DFT-HSE06 predicts that N interstitial near the SiO2/Si3N4 interface (amorphous SiO2 layer, 1.7 Å away from interface 1, bonded to 3 silicon atom(s) when the charge is +1 and 2 when it is -3) (remark: one site in one model; one charge is only metastable; includes a wider rearrangement of the stack; the defect moves or rebonds away from this site; not converged with the cell's size; this method missed its lab check) has a vertical level above valence band of amorphous Si3N4 (charge +1 to 0) of 1.29 eV, a relaxation energy after the vertical transition (charge +1 to 0) of 1.40 eV and a mass-weighted displacement ΔQ between the charge states (+1/0) of 2.0 amu^½ Å.